| Compound | System | Method | Remark | Result |
|---|---|---|---|---|
| MoI4* → MoI3* + I* on the Si-terminated Mo5Si3(110) surface | - | RPBE//rev-vdW-DF2 | this method puts whole depositions too far uphill | energy of reaction with all species adsorbed separately -2.15 eV |
| surface reaction PH2_ads → PH_ads + H_ads on CoSi2(110), Co/Si termination | - | r²SCAN+rVV10//rev-vdW-DF2 | not checked against measurements | energy of reaction with all species adsorbed separately -0.11 eV |
| surface reaction CH2CH(CH2)O* + O* ⟶ CH2CH(CH)O* + OH* on the Ir(100) slab | - | optB88-vdW//rev-vdW-DF2 | not checked against measurements | energy of reaction with all species adsorbed separately -0.03 eV |
| the reaction Mo(C6H6)2* → Mo(C6H6)* + C6H6* on Mo/Si-terminated tetragonal MoSi2(110) | - | rev-vdW-DF2 | this method puts whole depositions too far uphill | energy of reaction with all species adsorbed separately -1.92 eV |
| reaction Al(N(CH3)2)3* → Al(N(CH3)2)2* + N(CH3)2* on Al/Cu-terminated θ-CuAl2(101) | - | RPBE//rev-vdW-DF2 | this method puts whole depositions too far uphill | energy of reaction with all species adsorbed separately 0.03 eV |
| reaction [CH3][N]1[SiH2]2[N]([CH3])[C]12[CH3]* → [CH3][N]1[SiH]2[N]([CH3])[C]12[CH3]* + H* on Ni/Si-terminated NiSi(010) (axes b < a < c) | - | rev-vdW-DF2 | not checked against measurements; a bond is so stretched that an adsorbate may be little more than its pieces; a pose with a barely broken bond is lower | energy of reaction with all species adsorbed separately -0.44 eV |
| the reaction BF* → B* + F* on Rh(100) | - | rev-vdW-DF2 | not checked against measurements | energy of reaction with all species adsorbed separately 0.97 eV |
| reaction Hf(NH3)Cp2* → Hf(NH2)Cp2* + H* on Hf/N-terminated HfN(100) | - | r²SCAN+rVV10//rev-vdW-DF2 | this method puts whole depositions too far uphill | energy of reaction with all species adsorbed separately -1.31 eV |
| CH3NH2* → CH2NH2* + H* on η2-CuAl(001) (Al/Cu-terminated, axis convention b < c < a) | - | optB88-vdW//rev-vdW-DF2 | not checked against measurements | energy of reaction with all species adsorbed separately -0.19 eV |
| dimerized Si0.5Ge0.5(100)-(2×1) with all dimer atoms singly capped by hydrogen | etch step (*Ge)2(*SiH)Ge• + SF4(g) → (*Ge)2(*SiH)GeF + SF3(g) (the dangling bond taking F from SF4), 1.22 nm² surface cell | RPBE//r²SCAN+rVV10 | not checked against measurements; a structure isn't fully relaxed; one random arrangement of the alloy | reaction energy from separated reactants to separated products -0.85 eV; desorption energy E_des of the volatile product -0.55 eV |
| α-cristobalite SiO2(101) with 4.9 single silanols per nm² | reaction O-Mn(C5H5)* + H2O + H2O → O-Mn(OH)* + CpH + H2O (co-reactant's ligand exchange; following O-H* + MnCp2 → O-Mn(C5H5)* + CpH; the grafted Mn is bonded to one O and one OH of the surface), 1.63 nm² cell | ωB97M-V//r²SCAN+rVV10 | not checked against measurements; a second program differs on some of this step's energies; the reference surface isn't in its lowest form; the reference surface relaxed to a lower form | reaction energy from separated reactants to separated products 0.20 eV; E_rxn with the gaseous product still adsorbed, relative to the separated reactants -0.95 eV; total desorption energy for the two gaseous byproducts 1.15 eV |
| reaction Al(CH3CH(CH2)CH3)(N(CH3)2)* → Al(N(CH3)2)* + CH3CH(CH2)CH3* on Al-terminated D023-ZrAl3(110) | - | rev-vdW-DF2 | this method puts whole depositions too far uphill | energy of reaction with all species adsorbed separately 0.62 eV |
| reaction Ti(N(CH3)2)Cl2* → Ti(N(CH3)2)Cl* + Cl* on Si/Ti-terminated Ti5Si3(0001) | - | rev-vdW-DF2 | this method puts whole depositions too far uphill; the program warned about an electronic state | energy of reaction with all species adsorbed separately -0.49 eV |
| HCOOH(ads) → COOH(ads) + H(ads) on Mo(110) at a CH2CHCHCH2 precoverage of 1.8 nm⁻² | surface cell area 1.12 nm² | r²SCAN+rVV10//rev-vdW-DF2 | not checked against measurements; the layer has a lower arrangement that the search missed | energy of reaction with all species adsorbed separately -0.80 eV |
| TiN(111) with a full monolayer of NH in the next-layer N positions | reaction N-H* + BCl3 → N-BCl2* + HCl (first ligand exchange), 0.93 nm² surface cell | rev-vdW-DF2//r²SCAN+rVV10 | not checked against measurements | reaction energy from separated reactants to separated products -0.77 eV; E_rxn with the gaseous product still adsorbed, relative to the separated reactants -1.08 eV; energy of desorption of the gaseous product 0.31 eV |
| amorphous SiO2 with one OH group to six Si (modelled as Si36O75H6) | reaction Si-OH + H2S → Si-SH + H2O of one molecule with one Si-OH bond, at one 1.61 Å bond picked for a low transition state, with the attacked Si bonded to 4 O, and the leaving O to 1 H and 1 Si at an angle of 119° to the bond | PBE0-D3(BJ) on r²SCAN+rVV10 geometries | the same calculation in r2SCAN+rVV10 missed its lab check on reaction energies; the glass is a bond-switching model | ΔE_rxn (vs. free molecule + empty glass, by-product removed to the gas phase, negative = favourable) 0.49 eV |
| the reaction NiCl2* → NiCl* + Cl* on Al/Ni-terminated NiAl(110) precovered with 5.3 C2H5 per nm² | 0.94 nm² cell | rev-vdW-DF2 | this method puts whole depositions too far uphill; the layer rearranges into a lower form than its reference; an adsorbed state may be short-lived; the layer has a lower arrangement that the search missed | energy of reaction with all species adsorbed separately -0.67 eV |
| the reaction Al(C2H5)2(dmap)* → Al(C2H5)2* + dmap* on Al-terminated Ni2Al3(10-11) | dmap: 1-dimethylamino-2-propoxide | rev-vdW-DF2 | this method puts whole depositions too far uphill | energy of reaction with all species adsorbed separately -0.16 eV |
| a-Al3O3N | reaction Al-N + NH3 → Al-NH2 + H-N of one molecule with one Al-N bond, lowest among the bonds of this kind examined | r²SCAN on r²SCAN+rVV10 geometries | the same calculation in r2SCAN+rVV10 missed its lab check on reaction energies; a learned potential made the glass; the search is unsure in glasses with a metal; the attacked bond doesn't fully break | net reaction energy E_rxn (reference: molecule in vacuum and empty glass matrix, negative values favorable) -0.71 eV |
| amorphous silicon nitride with excess silicon and 13 at.% incorporated H (SiN:H, simulated as Si52N56H16) | reaction Si-N + HBr → Si-Br + H-N of one molecule with one Si-N bond, mean value for 3 representative bonds | r²SCAN on r²SCAN+rVV10 geometries | the same calculation in r2SCAN+rVV10 missed its lab check on reaction energies; the glass is a bond-switching model; many such bonds gave no path; at some sites the attacked bond doesn't fully break | net reaction energy E_rxn (reference: molecule in vacuum and empty glass matrix, negative values favorable) 0.55 eV |
| bare (110) surface of rutile SnO2 | etch step *OH + *OH → *O + H2O(g) (H2O forming from OH and a neighbouring OH; once the site has reacted with 2 HCl), 1.29 nm² surface cell | rev-vdW-DF2//r²SCAN+rVV10 | not checked against measurements; other bonds change too; sensitive to the slab's thickness; the initial surface may have a lower form | reaction energy (to the separated products, at the best site found) 2.14 eV |
| hydroxylated (010) surface of β-Ga2O3 with terminal and bridging OH densities of 5.8 and 5.8 nm⁻², respectively | reaction O-H* + GaMe2(OiPr) → O-GaMe(OiPr)* + CH4 (first ligand exchange), 1.37 nm² surface cell | r²SCAN+rVV10 | not checked against measurements; a surface atom is also pulled from its site; other bonds change too | reaction energy from separated reactants to separated products -2.49 eV; energy of desorption of the gaseous product 0.13 eV |
| fluorinated wurtzite ZnO (10-10) surface with an F coverage of 11.9 nm⁻² | ligand transfer F* + B(NMe2)3 → NMe2* + BF(NMe2)2, which hands NMe2 to a top Zn atom (originally bonded to 4 F and 1 O), 1.34 nm² surface cell | HSE06-D3(BJ)//r²SCAN+rVV10 | not checked against measurements; other bonds change too; the surface is metastable, as it has a lower form | energy change from the separated reactants to the products as adsorbed, desorption not included -0.91 eV |
| reaction HCOOH* → HCO* + OH* on Ru(0001) precovered with 1.3 chd per nm² | 1.59 nm² cell, chd: 1,3-cyclohexadiene | optB88-vdW//rev-vdW-DF2 | not checked against measurements; an adsorbed state may be short-lived; the search may have missed a lower arrangement of the layer | energy of reaction with all species adsorbed separately -0.55 eV |